{"compound": "Sc5CS5", "space_group": "C2/m", "method": "DFT-r2SCAN", "shortest Sc–C distance [Å]": 2.33, "shortest Sc–S distance [Å]": 2.50}
{"compound": "Fe2NiPd", "space_group": "P4/mmm", "method": "DFT-r2SCAN", "cell volume per atom [Å^3/atom]": 12}
{"compound": "NbNi2Pt6", "space_group": "C2/m", "method": "DFT-r2SCAN", "remark": "metallic, and in good metals electrons carry most of the heat", "B/G": 2.70, "longitudinal sound velocity vL [km s⁻¹]": 4.57, "transverse acoustic velocity [km s⁻¹]": 2.27, "average sound velocity [km s⁻¹]": 2.55, "Debye temp. [K]": 311, "minimum lattice contribution to the thermal conductivity [W/(m K)]": 0.85}
{"compound": "Li2YNpTe4", "space_group": "P2/m", "method": "r2SCAN+rVV10", "n-type DOS effective mass [mₑ]": 0.93, "Nc at 300 K [cm⁻³]": 2.2e+19, "CB1–CB2 separation within the CBM spin channel [eV]": 0.01, "hole effective mass mh* [mₑ]": 0.61, "m*_DOS,h [mₑ]": 1.6, "effective density of states in the valence band at 300 K [cm⁻³]": 5.1e+19}
{"compound": "ordered BaSe0.75S0.25", "space_group": "R-3m", "method": "r2SCAN+rVV10", "B/G": 1.73, "longitudinal sound velocity vL [km s⁻¹]": 3.93, "transverse acoustic velocity [km s⁻¹]": 2.24, "average sound velocity [km s⁻¹]": 2.49, "Debye temp. [K]": 226, "minimum lattice contribution to the thermal conductivity [W/(m K)]": 0.44}
{"compound": "Ba2CuAu3Al4", "space_group": "P-4m2", "method": "DFT-r2SCAN", "calculated bandgap energy [eV]": 0.0}
{"compound": "MgCdS2", "space_group": "P-4m2", "method": "DFT-r2SCAN", "electron occupation of the 4d subshell per cadmium atom": 10, "barycentre of the filled part of the Cd 4d band referenced to the valence band edge Ev [eV]": -7.29, "electron occupation of the 3p subshell per sulfur atom": 5.4, "barycentre of the filled part of the S 3p band referenced to the valence band edge Ev [eV]": -1.75}
{"compound": "C4H10AuO2PSe2", "space_group": "Iba2", "method": "r2SCAN+rVV10 shifted to the HSE06 gap", "index of refraction along a at a wavelength of 589 nm": 2.01, "index of refraction for b-polarized light (589 nm)": 1.97, "refractive index for 589 nm light polarised parallel to the c-axis": 2.44}
{"compound": "Rb3Tl2PuO6", "space_group": "C2/m", "method": "DFT-HSE06", "calculated bandgap energy [eV]": 2.8}
{"compound": "Mo2TeSe2S", "space_group": "P3m1", "method": "r2SCAN+rVV10", "remark": "metallic, and in good metals electrons carry most of the heat", "B/G": 1.50, "longitudinal sound velocity vL [km s⁻¹]": 3.77, "transverse acoustic velocity [km s⁻¹]": 2.24, "average sound velocity [km s⁻¹]": 2.48, "Debye temp. [K]": 268, "minimum lattice contribution to the thermal conductivity [W/(m K)]": 0.60}
{"compound": "C12H8CoN8", "space_group": "P-1", "method": "r2SCAN+rVV10", "second-order elastic constant C44 [GPa]": 12.7, "second-order elastic constant C55 [GPa]": 6.3, "second-order elastic constant C66 [GPa]": 4.7, "second-order elastic constant C14 [GPa]": 3.3, "second-order elastic constant C15 [GPa]": 1.9, "second-order elastic constant C16 [GPa]": -1.2}
{"compound": "RuBr3", "space_group": "Pmmn", "observed": "RuBr3 (phase not stated): formation enthalpy = -33 kcal/mol (298 K)", "method": "r2SCAN+rVV10", "E_f [eV per atom]": -0.4}